DFT results

According to r2SCAN+U, ZnMo2O4 (Fd-3m) has an electrons per atom (filled shells, Zn 3d) of 9.9, a band centre from the valence band top (filled shells, Zn 3d) of -5.80 eV, an electrons per atom (filled shells, Mo 4d) of 4.1, a band centre from the valence band top (filled shells, Mo 4d) of -3.04 eV, an electrons per atom (filled shells, O 2p) of 5.1 and a band centre from the valence band top (filled shells, O 2p) of -4.37 eV.

At the r2SCAN level, Y2MgRh4Si3 (P-4m2) shows an electrons per atom (filled shells, Y 4d) of 2.0, a band centre from the Fermi level (filled shells, Y 4d) of -2.80 eV, an electrons per atom (filled shells, Rh 4d) of 8.5, a band centre from the Fermi level (filled shells, Rh 4d) of -3.10 eV, an electrons per atom (filled shells, Si 3p) of 2.9 and a band centre from the Fermi level (filled shells, Si 3p) of -3.79 eV.

At the r2SCAN level, La8RuPd2C (P2/m) shows an electrons per atom (filled shells, Pd 4d) of 9.2, a band centre from the Fermi level (filled shells, Pd 4d) of -3.82 eV, an electrons per atom (filled shells, C 2p) of 3.1 and a band centre from the Fermi level (filled shells, C 2p) of -1.93 eV.

At the r2SCAN level, RbLiSO3·2H2O (Cm) shows an electrons per atom (filled shells, Rb 4p) of 6.0, a band centre from the valence band top (filled shells, Rb 4p) of -9.70 eV, an electrons per atom (filled shells, H 1s) of 0.4, a band centre from the valence band top (filled shells, H 1s) of -7.65 eV, an electrons per atom (filled shells, S 3p) of 2.1 and a band centre from the valence band top (filled shells, S 3p) of -5.06 eV.

At the r2SCAN+rVV10 level, Na3UGe2Te6 (C2/m) shows an electrons per atom (filled shells, U 6d) of 2.7, an electrons per atom (filled shells, U 5f) of 2.9, a band centre from the valence band top (filled shells, U 5f) of -0.86 eV, an electrons per atom (filled shells, Ge 4s) of 1.9, a band centre from the valence band top (filled shells, Ge 4s) of -6.68 eV and an electrons per atom (filled shells, Ge 4p) of 2.0.

At the r2SCAN+rVV10 level, Ac2NBr3 (Ibam) shows an electrons per atom (filled shells, Ac 6d) of 1.4, a band centre from the valence band top (filled shells, Ac 6d) of -1.97 eV, an electrons per atom (filled shells, Ac 5f) of 0.4, a band centre from the valence band top (filled shells, Ac 5f) of -1.60 eV, an electrons per atom (filled shells, N 2p) of 3.8 and a band centre from the valence band top (filled shells, N 2p) of -0.38 eV.

According to r2SCAN, Nb4MoRh (P2/m) has an electrons per atom (filled shells, Nb 4d) of 4.2, a band centre from the Fermi level (filled shells, Nb 4d) of -2.23 eV, an electrons per atom (filled shells, Mo 4d) of 5.3, a band centre from the Fermi level (filled shells, Mo 4d) of -2.22 eV, an electrons per atom (filled shells, Rh 4d) of 8.2 and a band centre from the Fermi level (filled shells, Rh 4d) of -3.27 eV.

At the r2SCAN level, MnIr6Al5 (Cmmm) shows an electrons per atom (filled shells, Mn 3d) of 5.5, a band centre from the Fermi level (filled shells, Mn 3d) of -3.03 eV, an electrons per atom (filled shells, Ir 5d) of 8.2, a band centre from the Fermi level (filled shells, Ir 5d) of -3.71 eV, an electrons per atom (filled shells, Al 3p) of 2.2 and a band centre from the Fermi level (filled shells, Al 3p) of -5.21 eV.